First-principles data

HSE06 gives cubic RbMnF3 a calculated direct band gap of 5.57 eV.

HSE06 gives YAgSe2 in Cm a calculated direct band gap of 2.38 eV and a calculated band-gap energy (incl. SOC) of 1.49 eV.

HSE06 gives Ba3W2O9 in #166 a calculated direct band gap of 4.16 eV, a calculated band-gap energy (incl. SOC) of 4.08 eV and a calculated Eg^dir (with SOC) of 4.08 eV.

HSE06 predicts that Cs4Zr6BBr17 in #113 has a calculated direct band gap of 1.69 eV and a calculated band-gap energy (incl. SOC) of 1.63 eV.

HSE06 predicts that CsTmSiS4 in #19 (remark: 4f levels left out) has a calculated direct band gap of 4.03 eV.

HSE06 gives AgAlCl5 in #15 a calculated direct band gap of 1.46 eV.

r²SCAN gives Ba2HfOS3 in #71 a calculated direct band gap of 2.03 eV and a calculated band-gap energy (incl. SOC) of 2.01 eV.

HSE06 gives C6H18AsCl2NSi2 in #2 a calculated direct band gap of 4.84 eV and a calculated band-gap energy (incl. SOC) of 4.81 eV.

HSE06 predicts that PrIn2Cl5 in #62 (remark: 4f levels left out) has a calculated direct band gap of 3.23 eV.

r2SCAN+rVV10 predicts that C7H8AgN3O4 in #2 has a calculated direct band gap of 2.99 eV.

GW (G0W0 from r2SCAN) predicts that SrPO3F in #14 has a calculated direct band gap of 9.31 eV, a Z(VBM) of 0.81, a quasiparticle residue at the bottom of the conduction band of 0.88, a calculated band-gap energy (incl. SOC) of 9.15 eV and a calculated Eg^dir (with SOC) of 9.31 eV.

HSE06 gives AlCrSnO6 in #102 a calculated direct band gap of 1.12 eV.

HSE06 predicts that NH4Sn(SO4)F in #14 has a calculated direct band gap of 5.38 eV, a calculated band-gap energy (incl. SOC) of 5.27 eV and a calculated Eg^dir (with SOC) of 5.36 eV.

HSE06 predicts that ZnPo in #186 has a calculated direct band gap of 0.54 eV and a calculated band-gap energy (incl. SOC) of 0.00 eV.

r2SCAN+U+rVV10 gives Na2TlTiBr6 in #1 a calculated direct band gap of 1.69 eV and a calculated band-gap energy (incl. SOC) of 1.55 eV.

HSE06 gives MgZnPdF6 in #163 a calculated direct band gap of 4.31 eV.

HSE06 predicts that BaPoTeO6 in P312 has a calculated direct band gap of 4.42 eV, a calculated band-gap energy (incl. SOC) of 3.42 eV and a calculated Eg^dir (with SOC) of 3.44 eV.

HSE06 predicts that InWO4 in Cmmm has a calculated direct band gap of 2.13 eV.

HSE06 predicts that C17H15BrO in #5 has a calculated direct band gap of 4.82 eV and a calculated band-gap energy (incl. SOC) of 4.81 eV.

HSE06 gives Sm2GaSbO7 in Imma (remark: 4f levels left out) a calculated direct band gap of 4.17 eV, a calculated band-gap energy (incl. SOC) of 4.17 eV and a calculated Eg^dir (with SOC) of 4.17 eV.

HSE06 gives Ag2PuF6 in Immm a calculated direct band gap of 2.66 eV.

HSE06 gives CoInTiTe3 in P21/m a calculated direct band gap of 0.39 eV and a calculated band-gap energy (incl. SOC) of 0.26 eV.

r2SCAN+rVV10 gives Sr2YbAsCl3 in #123 a calculated direct band gap of 0.35 eV and a calculated band-gap energy (incl. SOC) of 0.00 eV.

HSE06 predicts that Ag3VSe2S2 in #35 has a calculated direct band gap of 1.86 eV and a calculated band-gap energy (incl. SOC) of 1.58 eV.

HSE06 predicts that K2HAsO4·6H2O in #9 has a calculated direct band gap of 6.35 eV and a calculated band-gap energy (incl. SOC) of 6.29 eV.

HSE06 predicts that MgGa2GeN4 in #121 has a calculated direct band gap of 3.43 eV and a calculated band-gap energy (incl. SOC) of 3.43 eV.

HSE06 gives wolframite-type MnReO4 in P2/c a calculated direct band gap of 1.61 eV.

HSE06 gives AgGa3As2Se2 in P-4m2 a calculated direct band gap of 0.95 eV and a calculated band-gap energy (incl. SOC) of 0.88 eV.

HSE06 predicts that Sr3CaCoO6 in R-3c has a calculated direct band gap of 3.03 eV.

HSE06 predicts that Zn(O2)Cl2 in #2 has a calculated direct band gap of 4.99 eV.

GW (G0W0 from r2SCAN) predicts that Mg6ZrO8 in Fm-3m has a calculated direct band gap of 7.53 eV, a Z(VBM) of 0.79, a quasiparticle residue at the bottom of the conduction band of 0.86, a calculated band-gap energy (incl. SOC) of 7.48 eV and a calculated Eg^dir (with SOC) of 7.51 eV.

HSE06 predicts that TiVO4 in C2221 has a calculated direct band gap of 1.57 eV.